Calculated properties

crystal; system; theory; remark; result
free pair of neutral chlorine and palladium atoms; lowest-energy spin-unrestricted solution found; scalar-relativistic r²SCAN; -; "net number of unpaired spins (0.6 Å apart) 1; net number of unpaired spins (0.7 Å apart) 1; net number of unpaired spins (0.8 Å apart) 1; net number of unpaired spins (0.9 Å apart) 1; net number of unpaired spins (1 Å apart) 1; net number of unpaired spins (1.1 Å apart) 1"
one NO molecule on suspended single-layer h-BN with a tetravacancy (one N plus its three neighbors) whose 6 edge atoms are substituted with O; -; rev-vdW-DF2 on r²SCAN+rVV10 geometries; "r2SCAN+rVV10 missed its lab check on the few such cases measured; partly strain, at r2SCAN+rVV10's lattice constant"; energy relative to the free gas (at the transition state for passing through) 0.59 eV
gaseous ZrCl3(OEt); -; PBE0-D3(BJ); -; "Zr-Cl distance (centre to ligand) 2.344 Å; Zr-O distance (centre to ligand) 1.861 Å; intrinsic atomic orbital charge on the central Zr 1.36 e; Bader charge on the central Zr 2.45 e"
the reaction CH3C* → CH2C* + H* on Si-terminated IrSi(011) (axes b < a < c); -; harmonic transition-state theory on RPBE//rev-vdW-DF2; -; "log10 of the forward rate constant in s⁻¹ (200 °C) 2.6; log10 of the forward rate constant in s⁻¹ (300 °C) 4.2; log10 of the forward rate constant in s⁻¹ (400 °C) 5.4; log10 of the backward rate constant in s⁻¹ (300 °C, per site at unit coverages) 5.5"